First-principles data

* LaTa$_8$N (lanthanum tantalum nitride) (#107): DFT-r2SCAN ρ 13.96 g/cm^3, decomposition energy (negative if stable) 169 meV/atom, atomization energy per atom 7.38 eV/atom, total DOS at the Fermi energy 0.96 per eV per atom
* Fe$_2$O$_3$ (iron oxide) (#5): r2SCAN+U ρ 5.06 g/cm^3, decomposition energy (negative if stable) 50 meV/atom; vs experiment: Fe2O3 (haematite, R-3c): density = 5.2 g/cm³
* O8 Si1 Sn6 (#186): DFT-r2SCAN ρ 5.24 g/cm^3, decomposition energy (negative if stable) 45 meV/atom, atomization energy per atom 4.81 eV/atom
* ilmenite-type CoMnO$_3$: DFT-r2SCAN ρ 5.68 g/cm^3, decomposition energy (negative if stable) -6 meV/atom, atomization energy per atom 5.03 eV/atom